First-principles data

| Formula | Symmetry | Functional | ΔE_mix vs. I4/mcm SrHfO3 and I4/mcm SrZrO3 [meV atom⁻¹] |
|---|---|---|---|
| ordered SrHf0.25Zr0.75O3 | P4/m, #83 | DFT-PBEsol | 0.242 |